Computed values

Crystal, Symmetry, Theory, Remark, Result
In3SnN4, P-43m, DFT-r2SCAN, -, bulk modulus B 132 GPa
(100) Cs2PdP2 surface, Cmcm, r²SCAN+rVV10, perhaps lowered by a distortion, γ_surf 0.42 J m-2
LiNb3O8 (lithium triniobate), C2/c, DFT-HSE06, without LO-TO splitting, top zone-centre optical mode 915 1/cm
Cu2CdO4, P2/c, r²SCAN+U, -, cell volume per atom 12.3 Å³/atom